* amorphous In-Ga-Zn-O (In:Ga:Zn = 2:1:1), O atom (bonded to 2 In, 1 Ga and 1 Zn; to 1 In, 1 Ga and 1 Zn without the defect; 3.57 Å from the defect) at an O vacancy holding one H (charge -1; as H on metal; the missing O was bonded to 2 In and 2 Zn; nearest metals Zn at 1.5 Å, Zn at 2.1 Å, In at 2.5 Å, In at 2.5 Å and In at 2.9 Å): LAK on r2SCAN geometries (remark: such values missed their lab check; a learned potential made the glass; it may ionize in a larger cell; metals trap two of the electrons, and in HSE06 such forms are almost never as stable as charge +1; includes a lasting rearrangement of the glass) quadrupole coupling C_Q of ¹⁷O -2.92 MHz
* monoclinic InGaZnO₄ (IGZO) [#10], platinum incorporated on the gallium sublattice (Pt_Ga), Ga and Zn ordered in rows, charge 0, spin 1/2, about Cs symmetry, nucleus: O with 1 Ga at 1.83 Å, 1 Zn at 2.01 Å and 1 Pt at 2.02 Å, 2.02 Å from the atom with the most spin, mean of 2 alike: r2SCAN on HSE06 geometries (remark: in a test radical the isotropic part was over 25% off the all-electron value) isotropic ¹⁷O hyperfine coupling a -8.05 MHz, axial ¹⁷O hyperfine coupling b (A∥ = a + 2b) -7.96 MHz
* HCl adsorbate on a clean amorphous HfO₂ substrate, coverage 0.84 per nm², intact: r2SCAN+rVV10 (remark: one small patch, and a learned potential made the glass; at best metastable, as a reacted form is lower in r2SCAN+rVV10) shortest bond from adsorbate Cl to surface Hf 2.79 Å, largest change in Cl-H bond length on adsorption 0.014 Å
* an O vacancy near the interface of amorphous Al2O3 on bixbyite In2O3(001), 7.3 Å into the bixbyite In2O3 from interface 1: HISS (remark: one site in one model; shallow levels aren't counted) stable charge with the Fermi level at the VBM of bixbyite In2O3 2 e, stable charge with the Fermi level at the CBM of bixbyite In2O3 0.00 e